Computed values

Q: What does PBEsol give for a substitutional N impurity at the C site in Ti6GaC (R-3) (1 of 4 replaced)?
A: The density of states within about 0.4 eV of the Fermi level is 1.047 states/eV per atom.

Task: estimate the r2SCAN result for a neutral Ce monovacancy in NaCl-type cerium monoxide (32-atom supercell).
Answer: density of states within about 0.4 eV of the Fermi level 1.758 states/eV per atom

Q: What does PBEsol give for Sn substituting for Al in AlBiS2 (C2/m) (1 in 8) (remark: doubtful)?
A: The substitution energy is 2.2 eV.

Q: What does r2SCAN give for the (110) facet of Ti2FeCoSb2 (I-42d) (8.3 Å thin film) (remark: doubtful)?
A: The ionization potential is 4.3 eV.

Task: estimate the r2SCAN result for a substitutional Ga impurity at the Hf site in Heusler HfNi2Al (Fm-3m) (1 of 8 replaced).
Answer: lattice constant a 6.012 Å, mean distance from the doped site to its 8 nearest neighbours 2.499 Å and change in volume per atom -1.504 %

Task: estimate the r2SCAN+rVV10 result for a substitutional Cl impurity at the O site (next to 1 Ni and 2 W) in nickel(II) tungstate (P2/c) (1 of 16 replaced) (remark: not the ground state).
Answer: net spin moment of the cell 7 μB and largest spin moment on one atom 1.617 μB

Task: estimate the HSE06 result for the (101) surface of Ra2TeF2 (I4/mmm) (8.5 Å film).
Answer: ionization potential 2.9 eV

Task: estimate the SCAN+rVV10 result for a substitutional vanadium impurity at the Ti site in tetragonal dizinc titanate (1 of 4 replaced).
Answer: net spin moment of the cell 1 μB and largest spin moment on one atom 0.977 μB